an isolated pair of neutral Te and Bi atoms, lowest electronic state found, relative to the separate atoms by scalar-relativistic ωB97M-V (remark: not checked against measurements; lacks spin-orbit coupling, which matters here) -> pair potential V(r) at r = 1.2 Å 161.9 eV, pair potential V(r) at r = 1.3 Å 107.3 eV, pair potential V(r) at r = 1.4 Å 71.78 eV, pair potential V(r) at r = 1.5 Å 48.16 eV, pair potential V(r) at r = 1.6 Å 32.07 eV, pair potential V(r) at r = 1.8 Å 13.17 eV